Calculated properties

GeNb2O6 (space group C2/c) / G₀W₀@r2SCAN (with r2SCAN's spin-orbit coupling added) / calculated lowest direct energy gap at the G0W0 level including spin–orbit interaction 3.45 eV / calculated minimum direct gap minus fundamental gap from G0W0 with spin-orbit coupling 0.04 eV
zirconium nitride fluoride (ZrNF) (space group P2_1/c) / G₀W₀@r2SCAN (with r2SCAN's spin-orbit coupling added) / calculated lowest direct energy gap at the G0W0 level including spin–orbit interaction 3.99 eV / calculated minimum direct gap minus fundamental gap from G0W0 with spin-orbit coupling 0.46 eV
scandium indium oxide (ScInO3) (space group R-3) / G₀W₀@r2SCAN (with r2SCAN's spin-orbit coupling added) / calculated lowest direct energy gap at the G0W0 level including spin–orbit interaction 5.52 eV / calculated minimum direct gap minus fundamental gap from G0W0 with spin-orbit coupling 0.20 eV